Formula	Symmetry	Case	Functional	Remark	Result
a-InZnO (In:Zn = 5:1)	-	O atom (bonded to 4 In at 2.08 to 2.27 Å), pristine structure from quench run 1	r2SCAN with semicore states	such values missed their lab check; a learned potential made the glass	¹⁷O quadrupolar coupling constant C_Q 2.71 MHz
zinc-blende ZnSe	-	interstitial tantalum (Taᵢ)	r2SCAN with HSE06 band edges	a lower state may be missing; spin-orbit coupling matters here, and is left out; less sure for a partly filled d or f shell; an unsure finite-size correction; the host's gap may be too narrow	(+2/+3) defect level above the top of the valence band 0.41 eV; (+2/+3) defect level below the bottom of the conduction band 2.01 eV
single-layer MoS₂ stacked on polar single-layer CuInP₂Se₆	-	2×2 on 1×1 unit cells, polar layer strained to match, value with its dipole toward MoS₂ minus value with it pointing away	rev-vdW-DF2	not checked against measurements	energy change per unit area -1.59 meV/Å^2; change in the vacuum-to-vacuum electrostatic potential difference, Δ(φ_above − φ_below) 0.648 V; variation of the conduction band offset (CBO), taken as MoS₂ minus the polar layer -0.327 eV; mean electrostatic potential shift Δφ at the atoms of MoS₂ minus that at the atoms of the polar layer 0.312 V
beta-silicon nitride	P6₃/m	antisite silicon on the nitrogen sublattice neighboring a missing nitrogen atom (Si_N–v_N), charge +1, spin 1/2, on the N site with 3 Si at a mean 1.73 Å and the N site with 3 Si at a mean 1.74 Å, about C1 symmetry, nucleus: N with 3 Si at 1.71 to 1.73 Å, 1.73 Å from the atom with the most spin	r2SCAN on HSE06 geometries	in a test radical the isotropic part was over 25% off the all-electron value	isotropic part of the nitrogen-14 hyperfine tensor 21.3 MHz; ¹⁴N dipolar HFCC A_dip (A∥ = A_iso + 2A_dip) 2.51 MHz
an extra O atom in amorphous Ta50Si20N30	-	mean over cells, without zero-point energy	DFT (r2SCAN)	not checked against measurements; for H in metallic glasses such barriers are mostly above the measured ones; a learned potential made the glass	energy barrier to permeation per permeating atom measured from gas-phase O₂ (S = 1) -1.23 eV
CH₂C(C)CHC* dissociation into CH₂CCHC* and C* on Ru(0001)	-	-	rev-vdW-DF2	-	d_TS(C–C) of the breaking bond 1.92 angstrom; magnitude of the TS imaginary frequency with the slab atoms held fixed 449 1/cm; net charge on the adsorbate at the saddle point (Bader partitioning) -1.23 e; E_ZPE(TS) − E_ZPE(IS) -0.10 eV
wurtzite AlN with Nd on 8.33% of the cation sites	-	stress-free, one quasi-random Al44Nd4N48 cell, uniform polarization reversal through the layered hexagonal structure	DFT (LDA)	not checked against measurements	ferroelectric switching barrier 216.4 meV per formula unit; energy difference between the reversed and initial states at fixed dopant positions 1.0 meV per formula unit; half of the polarisation reversal 2P_s along the c-axis 128.2 μC cm⁻²
[Pt(C₃H₄N₂)(OH)(H₂O)₂]+ in aqueous media	-	square planar, singlet, ligand bound by 1 ring N, protonated at ring N; ligand, in any protonation state: imidazole	ωB97M-V/SMD//B3LYP-D4 with 12 explicit outer waters	-	total charge on the outer waters from IAO population analysis 0.27 e
InGaZnO₄ in the amorphous phase	-	O atom (bonded to 1 In, 2 Ga and 1 Zn; 3.96 Å from the defect) at interstitial H (charge -1; as H on metal; nearest metals Zn at 1.7 Å, Ga at 1.9 Å, In at 3.0 Å, In at 3.3 Å and Zn at 3.4 Å)	DFT (r2SCAN)	not checked against measurements; a learned potential made the glass; usually not the lowest form at this charge; without the cell's charged background, about 0.2 eV higher per unit of positive charge; with the core hole its sign may differ	O 1s binding energy shift in the initial-state approximation, relative to the O mean in the pristine film 0.04 eV; O 1s binding energy shift in the initial-state approximation, relative to the same atom without the defect -0.50 eV
the gas-phase dissociation W(CO)4(SMe2)⁻ → W(CO)4⁻ + Me2S	-	-	ωB97M-V//ωB97X-D3(BJ)	not checked against measurements	dissociation energy D_0 1.16 eV
the gas-phase reaction CoCp(CO) + Si(OH)2(OSiH3)2 → CoH(OSi(OH)(OSiH3)2)Cp(CO)	-	second reactant: a molecular model of a geminal silanol; surface modeled: silica	transition-state theory with Eckart tunneling on PBE0-D3(BJ)//ωB97X-D3(BJ)	not checked against measurements; needs a change of spin, so may be far slower	log10(k_∞/cm³ molecule⁻¹ s⁻¹) at 100 °C on the singlet surface -29.6; log10(k_∞/cm³ molecule⁻¹ s⁻¹) at 200 °C on the singlet surface -27.1; log10(k_∞/cm³ molecule⁻¹ s⁻¹) at 300 °C on the singlet surface -25.4; log10(k_∞/cm³ molecule⁻¹ s⁻¹) at 400 °C on the singlet surface -24.2
Si substituting for Al at the coincidence interface of Al3Sc(111) with two sheets of graphene	-	substituting on the most open Al site, one solute atom per 0.87 nm², matched at 3:16 surface cells, rotated by 30°, graphene strained by 1.8% and 1.8%	r2SCAN+rVV10	not checked against measurements; an idealized interface, with no sites tried inside the graphene	segregation energy from substitutional solution in the Al₃Sc bulk (negative when the solute is bound) -0.55 eV
the reaction WO2F2* → WOF2* + O* on W(110)	-	-	RPBE//rev-vdW-DF2	-	activation energy from the adsorbed reactant 0.12 eV; apparent activation energy relative to the gas-phase reactant -2.12 eV
the reaction CCCHO* → CCCO* + H* on Rh(211)	-	-	r2SCAN+rVV10//rev-vdW-DF2	not checked against measurements; the slab's lower magnetic state isn't used	surface reaction energy ΔE, each adsorbate in its own cell -0.44 eV
gaseous ZnHCl	-	name: chlorohydridozinc	ωB97M-V//ωB97X-D3(BJ)	not checked against measurements	IP_vert 11.55 eV; IP_ad 11.31 eV; EA_ad 0.25 eV; VDE (anion) 1.32 eV
amorphous Al₂O₃ with 7.2 OH per 100 Å² of surface	-	reaction [C2H5O]* + Hf(NMe2)4 → NMe2* + [C2H5O]Hf(NMe2)3 (Hf(NMe2)4 = tetrakis(dimethylamido)hafnium) at a full inhibitor layer of ethanol (bound by EtOH + OH* → C2H5O* + H2O; 5.4 per nm²), less one molecule per cell,, 1.11 nm² of surface per supercell	r2SCAN+rVV10	not checked against measurements; from a constrained structure, not a true saddle; one patch of a glass that a learned potential made; the slab has a lower form	E_TS relative to the separated reactants 0.25 eV; activation barrier from the adsorbed state 1.13 eV
wurtzite gallium nitride	-	antisite gallium on the nitrogen sublattice (Ga_N), charge +3, spin 1/2, about Cs symmetry, nucleus: Ga with 3 N at 1.85 to 1.99 Å and 1 Ga at 2.39 Å, 2.39 Å from the atom with the most spin, mean of 2 alike	hybrid DFT (HSE06)	this charge is never the stable one; the isotropic part lacks core polarization	principal value of A(⁶⁹Ga) closest to zero 32.7 MHz; ⁶⁹Ga principal hyperfine coupling constant (second largest in magnitude) 33.6 MHz; ⁶⁹Ga principal hyperfine coupling constant (largest in magnitude) 85.1 MHz
pristine AlN (10-10) facet	-	Si atom (in Cl3Si; bonded to 3 Cl, and to N of the surface) of reacted SiCl4 (split into Cl3Si (on Al and N) and Cl (on Al)), adsorbed at a surface density of 1.08 × 10¹⁴ per cm²	HSE06 ΔSCF on r2SCAN+rVV10 geometries	its lab check passed, but had no case like this; other products may be lower	E_B(Si 2p3/2) (adsorbate-free surface E_vac = 0, calibrated to one experimental line) 108.37 eV
the reaction SiH3Cl* → SiH2Cl* + H* on Si-terminated CoSi2(111) precovered with 5.4 SiCl per nm²	-	1.12 nm² cell	harmonic transition-state theory on r2SCAN+rVV10//rev-vdW-DF2	the same calculation in rev-vdW-DF2 missed its lab check on clean surfaces' barriers; any barrier to entering the layer is left out; DFT didn't follow the whole path	log10 γ (reaction probability per gas-phase collision with the surface, no blocking by the layer, 300 °C) -5.2
gaseous SiCl3OCH(CH3)2	-	-	PBE0-D3(BJ)	-	molecular dipole 2.27 D; E_HOMO -8.84 eV; computed HOMO–LUMO separation 8.42 eV; zero-point energy (ZPE) 275.2 kJ mol⁻¹; standard entropy S° at 298 K 432 J/(mol K)
an isolated pair of neutral Na and V atoms	-	lowest electronic state found, relative to the separate atoms	scalar-relativistic MP2	not checked against measurements	potential energy of interaction with the atoms 0.45 Å apart 763.8 eV; potential energy of interaction with the atoms 0.5 Å apart 551.9 eV; potential energy of interaction with the atoms 0.6 Å apart 309.2 eV; potential energy of interaction with the atoms 0.7 Å apart 189.9 eV; potential energy of interaction with the atoms 0.8 Å apart 125.7 eV; potential energy of interaction with the atoms 0.9 Å apart 85.97 eV
MoSSe/MoSSe bilayer (AbA BcB, bottom layer Se-Mo-S, top layer S-Mo-Se, both read upward)	-	bottom-up stacking notation, uppercase anions	optB86b-vdW	not checked against measurements	electrostatic potential step Δφ across the slab (vacuum above minus below) -71.8 mV; rigid-layer shear mode frequency 20.0 1/cm; interlayer breathing mode of rigid layers 33.0 1/cm; ΔE_VB at K (two highest valence bands) 74 meV; interlayer electrostatic potential difference (top minus bottom, averaged over each layer's atoms) -70.2 mV
the aqueous cleavage of the Ge-Si bond of Ge(GeH3)(SiH3)(OH)-SiH3 (a cluster model of SiGe) by HF2⁻	-	3 further explicit waters, etchant at 1 mol/L, direct path with no adduct	ωB97M-V/SMD//B3LYP-D4	this method missed its lab check	Gibbs free energy of the reactant complex relative to the separated reactants at 25 °C 20.0 kJ mol⁻¹; ΔG(separated reactants → intermediate) at 25 °C, with the bond cleaved and a new substituent on the central atom 135.1 kJ mol⁻¹; free energy of the second transition state (3 hydrogen transfers) with respect to the isolated reactants at 25 °C 142.6 kJ mol⁻¹; G_rel of the product complex (25 °C, reference: infinitely separated reactants) -13.3 kJ mol⁻¹
C₂H₄* → CH₂CH* + H* on N/Ti-terminated TiN(100)	-	-	harmonic transition-state theory on rev-vdW-DF2	this method missed its lab check on barriers	log10 k_fwd (s⁻¹) at 200 °C -1.1; log10 k_fwd (s⁻¹) at 300 °C 1.2; log10 k_fwd (s⁻¹) at 400 °C 2.9; log10 of the reverse rate constant in s⁻¹ at 300 °C, per site at unit coverages 8.8; log10 of the reaction probability per gas-surface collision at 300 °C -10.7
tetragonal TiPt₈	I4/mmm	-	r2SCAN with spin–orbit coupling + Boltzmann transport	the same calculation in r2SCAN missed its lab check	phonon-limited electrical resistivity along a at 673 K 43.3 μΩ·cm; ρ_c(673 K), phonon-limited 36.0 μΩ·cm; orientationally averaged phonon-limited resistivity at 673 K 40.6 μΩ·cm
hexagonal MgAu₂Ga	P6₃/mmc	-	DFT (r2SCAN)	not checked against measurements	Ga p-orbital share of the PDOS at E_F 46 %
B-substituted Al₀.₇₅Sc₀.₂₅N in the layered hexagonal phase, kept flat, with B at 8.33% cation-site occupancy	-	in-plane cell vectors of the wurtzite phase's (0001) plane scaled by -3% biaxial strain, one special quasi-random Al₃₂Sc₁₂B₄N₄₈ cell	r2SCAN+rVV10	-	effective coordination number around N 2.8; d_mean(N), bond length 1.759 angstrom
gas-phase reaction ZrBr4 → ZrBr3 + Br	-	-	rev-vdW-DF2//PBE0-D3(BJ)	not checked against measurements	enthalpy change for the reaction at 298 K 417.2 kJ mol⁻¹
Si(NHSiH₃)₂(NH₂)-NHSiH₃ + H₃O⁺ acid hydrolysis reaction in water (Si–N cleavage, silicon nitride cluster model)	-	3 additional explicit H₂O, etchant at 1 mol L⁻¹, associative reaction path	PBE0-D3(BJ)/SMD//B3LYP-D4	this method missed its lab check	G_rel of the product complex (25 °C, reference: infinitely separated reactants) -55.1 kJ mol⁻¹
zinc-blende InP	F-43m	Ir on In's site, with the pure elements as reservoirs	r2SCAN+rVV10 with HSE06 band edges	not checked against measurements	formation energy with the Fermi level at midgap 2.00 eV; stable charge state q at midgap E_F 1 e
perovskite SrTiO3 with 1 Y for Ti and 1 F for O in 8 formula units	-	lowest arrangement found, stress-free, space group P1	r2SCAN+rVV10	not checked against measurements	O weight at the valence band maximum (VBM) 0.96; Ti weight at the conduction band minimum (CBM) 0.90; O weight at the conduction band minimum (CBM) 0.07
amorphous indium gallium oxide (1:5 In:Ga) with one O replaced by F	-	averaged over 3 sites with the defect anion coordinated by 1 In and 2 Ga, E_F at the CBM, referenced to ½F₂ and ½O₂	hybrid DFT (HSE06)	a learned potential made the glass; not checked against measurements	formation energy in charge state +1 0.08 eV